First-principles data

HfSe2-supported SnSSe layer (Se-Sn-S bottom to top) under the AbC AbC → AbC BcA sliding transition, stacking listed bottom to top, anions in uppercase, layers strained to a common in-plane lattice constant by rev-vdW-DF2 (remark: not checked against measurements; sensitive to the choice of valence shells) → interlayer binding energy (in AbC AbC stacking) 18.96 meV/Å², sliding barrier (out of AbC AbC stacking) 24.44 meV per unit cell, sliding barrier per area (out of AbC AbC stacking) 2.011 meV/Å², sliding barrier (out of AbC BcA stacking) 7.10 meV per unit cell, peak interlayer shear stress (out of AbC AbC stacking) 394 MPa
single adatom of Ru on the Cu(100) substrate capped with one pseudomorphic Zn layer by transition-state theory on RPBE with r2SCAN+rVV10's prefactor (remark: not checked against measurements; the adatom is metastable, as it's lower once it enters or rearranges the surface; the adatom is partly embedded, or the surface buckles under it; probably depends on the cell's size; functionals disagree on its spin; the added element's arrangement is assumed; the prefactor is assumed, and may be tenfold off) → rate per path of exchange with a surface atom (25 °C) 270000 s⁻¹, rate per path of exchange with a surface atom (100 °C) 7.2e+06 s⁻¹, rate per path of exchange with a surface atom (250 °C) 3.1e+08 s⁻¹, rate per path of exchange with a surface atom (400 °C) 2.5e+09 s⁻¹
a-SiC:H (42 at.% H, Si40C44H60), reaction Si-Si + CH3OH → Si-OCH3 + H-Si of one molecule with one Si-Si bond, at one 2.39 Å bond picked for a low transition state, with the attacked Si bonded to 2 C and 2 Si, and the leaving Si to 1 H, 2 C and 1 Si at angles of 98°, 116° and 116° to the bond, with the molecule beside it, before it reacts by r2SCAN+rVV10 (remark: the glass is a bond-switching model) → Bader charge of the attacked Si 1.52 e, Bader charge of the leaving Si 2.01 e, Bader charge of the molecule's O -1.20 e, Bader charge of the transferred H 0.61 e
freestanding (001)-oriented Hf0.5Zr0.5O2 thin film 8 cation layers thick, cut from the ferroelectric orthorhombic Pca2_1 phase, polar axis: c, ordering: alternate Hf/Zr planes, supercell: 1×2, O²⁻ transferred from negative to positive face: 1 per 53 Å² by r2SCAN+rVV10 (remark: not checked against measurements) → vacuum level at the polarization's positive face minus that at its negative face -0.49 eV
zinc-blende GaP (F-43m), Si on Ga's site next to Zn on Ga's site, charge 0, atom: Si with 4 P at 2.26 to 2.29 Å, part of the defect by r2SCAN ΔSCF (remark: such values missed their lab check; one k-point can split like atoms by about 0.3 eV; the frozen core may make Si's shifts 10 to 20% too large) → core-level Si 2p binding-energy shift (relative to Si on Ga's site at charge +1) -0.35 eV, initial-state part of the Si 2p shift (relative to Si on Ga's site at charge +1) -0.35 eV, final-state (screening) part of the Si 2p shift (relative to Si on Ga's site at charge +1) 0.00 eV
monoclinic hafnium dioxide, W interstitial, total spin moment of 1 μB in the -3 charge state and 0 μB in the -4 charge state by HSE06 (remark: one charge is never the lowest (negative U)) → mass-weighted displacement ΔQ between the charge states (-3/-4) 6.59 amu^½ Å, largest displacement of an atom between the charge states (-3/-4) 0.38 Å
amorphous indium-gallium oxide (1:1 In:Ga), O atom (neighbours In at 2.09 Å (which has 6 O), In at 2.18 Å (5 O), In at 2.23 Å (6 O); 3.17 Å from the defect) at an O vacancy holding one H (charge -1; as H on metal; the missing O was bonded to 2 In and 1 Ga; nearest metals Ga at 1.9 Å, In at 2.3 Å, In at 2.5 Å, In at 3.6 Å and Ga at 3.7 Å) by r2SCAN ΔSCF (remark: not checked against measurements; a learned potential made the glass; it may ionize in a larger cell; metals trap two of the electrons, and in HSE06 such forms are almost never as stable as charge +1; without the cell's charged background, about 0.2 eV higher per unit of positive charge) → core-level O 1s binding-energy shift (relative to its element's mean in the defect-free film) -1.33 eV
the aqueous oxidation of the Ge-Si bond of GeH3-SiH3 (a cluster model of SiGe) by peracetic acid with HF, 3 further explicit waters, etchant at 1 mol/L, its parts already together, one-step oxidation by LC-ωPBE-D3(BJ)/SMD//B3LYP-D4 (remark: this method missed its lab check) → Gibbs energy of the reactant complex relative to the separated reactants (25 °C) 25.2 kJ/mol, Gibbs energy of the transition state relative to the separated reactants (Ge-O forms, Si-O forms, Ge-Si breaks, O-O breaks and H transfer, 25 °C) 138.0 kJ/mol, Gibbs energy of the product complex relative to the separated reactants (25 °C) -412.5 kJ/mol